Calculated properties

Calculations on O-site Cl (Cl_O) in OY4 in Pm-3m, no. 221 (substitution level 1/8) with SevenNet-0 (machine-learned potential) yield a substitutional energy of 3.18 eV.
Calculations on O substituting for N (next to 3 Al and 3 Y) in Y3Sc2Al2N7 in C2/m (1 in 21) with LDA (remark: doubtful: it includes the strain energy of another functional's geometry) yield a substitutional energy of -3.28 eV.
Calculations on S-site P (P_S) (site 2 of 6) in Cd2HgS3 in Cm, no. 8 (substitution level 1/18) with PET-OMat-S (machine-learned potential) yield a substitutional energy of 1.64 eV.
Calculations on Sr-site Hf (Hf_Sr) in BaGeRhSr in R3m, no. 160 (substitution level 1/7) with PBEsol (remark: doubtful) yield a substitutional energy of 0.75 eV.
Calculations on Pd-site In (In_Pd) (next to 6 Pd, 1 Pt and 5 Sb) in Pd3PtSb in C2/m, no. 12 (substitution level 1/18) with r2SCAN yield a substitutional energy of 0.17 eV.
Calculations on Te-site Sb (Sb_Te) (site 5 of 5) in Hf3STe5 in P3m1, no. 156 (substitution level 1/20) with optB88-vdW (remark: doubtful: it includes the strain energy of another functional's geometry) yield a substitutional energy of 1.55 eV.
Calculations on Rh-site Ni (Ni_Rh) in AlIrRhZn in F-43m, no. 216 (substitution level 1/8) with PET-OMat-S (machine-learned potential) yield a substitutional energy of 0.50 eV.
With HSE06, we obtain for O-site F (F_O) (site 6 of 6) in B5H3O11Sr2 in C2, no. 5 (substitution level 1/22) a substitutional energy of 3.55 eV.